Calculated properties

Calculations on InAg<sub>3</sub>Sr<sub>2</sub> (space group Cm) (at a pressure of 2 GPa) with rev-vdW-DF2 yield a D(E) averaged from about 0.2 eV below to about 0.2 eV above E<sub>F</sub> of 0.580 states/eV per atom.

With HSE06, we obtain for Ga<sub>3</sub>ZnSi<sub>4</sub> (space group Imm2) (in the ZnGa<sub>3</sub>Al<sub>4</sub> lattice) a D(E) averaged from about 0.2 eV below to about 0.2 eV above E<sub>F</sub> of 0.354 states/eV per atom.

With PBEsol, we obtain for ZnCaGe (space group P4/nmm) (in the CaZnSn lattice) a D(E) averaged from about 0.2 eV below to about 0.2 eV above E<sub>F</sub> of 0.219 states/eV per atom, a ρ × λ (directional average) of 59.40 10⁻¹⁶ Ω m² and an in-plane ρλ product of 42.33 10⁻¹⁶ Ω m².

With PBEsol, we obtain for Ca2InNi2 (space group Immm) a D(E) averaged from about 0.2 eV below to about 0.2 eV above E<sub>F</sub> of 0.709 states/eV per atom, a VRH shear modulus G of 27.65 GPa, an isotropic Young's modulus in the Voigt–Reuss–Hill (VRH) scheme of 72.56 GPa, a ν<sub>VRH</sub> of 0.312, a longitudinal acoustic velocity (polycrystalline average) of 4.443 km s⁻¹ and a polycrystalline shear wave velocity of 2.322 km s⁻¹.

Calculations on Nb2Si (space group I4/mcm) (on the lattice of Zr2Si) with MS0 yield a D(E) averaged from about 0.2 eV below to about 0.2 eV above E<sub>F</sub> of 0.668 states/eV per atom.

Calculations on WC-type ZrS (+2% isotropic strain within the (10-10) plane) with HSE06 yield a D(E) averaged from about 0.2 eV below to about 0.2 eV above E<sub>F</sub> of 0.044 states/eV per atom, an E(ε) − E(0) of 12.63 meV/atom and a mean in-plane stress σ<sub>∥</sub> (positive = tensile) of 5.707 GPa.

With PBEsol, we obtain for CoHf<sub>4</sub>Si (space group I422) (in the Ta<sub>4</sub>CoSi lattice) a D(E) averaged from about 0.2 eV below to about 0.2 eV above E<sub>F</sub> of 0.811 states/eV per atom, a direction-averaged Drude plasma frequency of 2.682 eV, an in-plane Drude plasma frequency of 2.096 eV, an intraband plasma energy for polarisation parallel to the c axis of 3.577 eV, a ρ × λ (directional average) of 18.01 10⁻¹⁶ Ω m² and an in-plane ρλ product of 26.62 10⁻¹⁶ Ω m².

Calculations on BiTi<sub>2</sub> (space group I4/mmm) with HISS (remark: doubtful: the cells may be in different spin or electronic states, so their differences needn't come from the stated change) yield a D(E) averaged from about 0.2 eV below to about 0.2 eV above E<sub>F</sub> of 0.615 states/eV per atom.

With HSE06, we obtain for Zr<sub>4</sub>N (space group Pm-3m) a D(E) averaged from about 0.2 eV below to about 0.2 eV above E<sub>F</sub> of 0.705 states/eV per atom.

Calculations on NiLa<sub>2</sub>Si (space group R3m) (in the La<sub>2</sub>NiGa lattice) with AM05 yield a D(E) averaged from about 0.2 eV below to about 0.2 eV above E<sub>F</sub> of 0.690 states/eV per atom and a mean Fermi velocity ⟨v<sub>F</sub>⟩ of 2.717 10⁵ m/s.

Calculations on B3AlN3As (space group Cm) with N12 yield a D(E) averaged from about 0.2 eV below to about 0.2 eV above E<sub>F</sub> of 0.067 states/eV per atom.

With PBEsol, we obtain for Y<sub>2</sub>CuS<sub>3</sub> (space group P-3m1) a D(E) averaged from about 0.2 eV below to about 0.2 eV above E<sub>F</sub> of 0.245 states/eV per atom, a direction-averaged Drude plasma frequency of 3.389 eV, an in-plane Drude plasma frequency of 4.066 eV, an intraband plasma energy for polarisation parallel to the c axis of 1.183 eV, a ρ × λ (directional average) of 25.38 10⁻¹⁶ Ω m² and an in-plane ρλ product of 17.60 10⁻¹⁶ Ω m².

With rMS-RPBEl, we obtain for Au<sub>2</sub>Mg<sub>2</sub>Ca (space group I4/mmm) a D(E) averaged from about 0.2 eV below to about 0.2 eV above E<sub>F</sub> of 0.415 states/eV per atom.

Calculations on orthorhombic RuB<sub>2</sub> (+1% isotropic strain within the (010) plane) with LDA yield a D(E) averaged from about 0.2 eV below to about 0.2 eV above E<sub>F</sub> of 0.229 states/eV per atom.

Calculations on Pb<sub>3</sub>Si<sub>5</sub> (space group R3m) with HSE06 yield a D(E) averaged from about 0.2 eV below to about 0.2 eV above E<sub>F</sub> of 0.029 states/eV per atom.

With r2SCAN, we obtain for Mo8Pd (space group I4/mmm) (on the lattice of Nb8Pd) a D(E) averaged from about 0.2 eV below to about 0.2 eV above E<sub>F</sub> of 0.972 states/eV per atom.